Calculated properties

With HSE06+rVV10 on r2SCAN+rVV10 geometries, we obtain for one Cd atom on free-standing monolayer 1T-HfS2 with one S vacancy in the upper face (where it lands from above, in a periodic sheet of 47 atoms) a highest filled level relative to the vacuum (on the atom's side) of -4.82 eV and a lowest empty level relative to the vacuum (on the atom's side) of -4.54 eV.

With r2SCAN+rVV10, we obtain for C2H6/TiN(111) (Ti-terminated, clean) (1.08 intact molecules per nm²) (remark: the slab's magnetism is unchecked; the slab's magnetism is probably much exaggerated; at best metastable, as a reacted form is lower in r2SCAN+rVV10) a net Bader charge on the adsorbate of -0.13 e, a work function change on adsorption of -0.55 eV and a magnitude of the adsorbate's Hirshfeld spin moment of 0.24 μB.